DFT results

According to r²SCAN, the bismuth palladium sulfide BiPdS (P213) has a ΔHf of -0.40 eV atom⁻¹.

According to r2SCAN+rVV10, the tin molybdenum oxide Sn2MoO5 (P21/c) has a ΔHf of -1.79 eV atom⁻¹.

According to r2SCAN+U, NiCO3 (R-3c) has a ΔHf of -1.51 eV atom⁻¹. Experiment gives NiCO3 (R-3c) a formation enthalpy of -680 kJ/mol (298 K).

At the r2SCAN+rVV10 level, mitrofanovite Pt3Te4 (R-3m) shows a ΔHf of -0.41 eV atom⁻¹.